DFT results

Within DFT-r2SCAN, a Sc(Hf)-S(O) pair in monoclinic HfO₂ in #14 (charge +3, on the O site with 3 Hf at 2.04 to 2.14 Å) is found to have a net Bader charge of one oxygen atom located 1.9 Å from the centre of the defect of -1.26 e, a net Bader charge of one oxygen atom located 2.3 Å from the centre of the defect of -1.30 e, a net Bader charge of one oxygen atom located 2.4 Å from the centre of the defect of -1.34 e, a net Bader charge of one oxygen atom located 2.7 Å from the centre of the defect of -1.24 e, a net Bader charge of one oxygen atom located 2.8 Å from the centre of the defect of -1.26 e and an O Bader charge (mean of 2 atoms, 2.9 Å from defect centre) of -1.34 e. A surface O atom (bonded to Si, and to Sb of the adsorbate; 0.3 Å below the adsorbate-free surface's top heavy atom) beside the adsorbed product of the step O-H* + Sb(OEt)3 → O-Sb(OEt)2* + EtOH on α-cristobalite SiO₂(101) with 4.9 Q³ silanols/nm² (coverage 0.61 per nm²) was studied in r2SCAN on r2SCAN+rVV10 geometries (remark: the product may have lower forms), where its Bader charge on O in the ground state equals -1.47 e. Within DFT-r2SCAN, a V(O)-Ge(Y) pair in bixbyite Y₂O₃ (charge -3, on the Y site with 6 O at 2.25 to 2.33 Å, atom: O with 1 Ge at 1.94 Å and 3 Y at 2.20 to 2.30 Å, 1.9 Å from the defect) is found to have a ground-state Bader charge of O of -1.38 e and a shift in the QTAIM atomic charge of O from its value in the defect-free crystal of 0.09 e. Within r2SCAN on r2SCAN+rVV10 geometries, a surface O atom (bonded to 3 Zn; 2.7 Å below the adsorbate-free surface's top heavy atom) beside intact adsorbed acetylacetone (enol) on fluorinated wurtzite ZnO(10-10), with 11.9 F per nm² (coverage 0.75 per nm²) (remark: the surface is metastable, as it has a lower form; at best metastable, as a reacted form is lower; a bond of the surface opens) is found to have a Bader charge on O in the ground state of -1.25 e and a net Bader charge of the core-ionized oxygen atom, core-hole charge included of -0.77 e.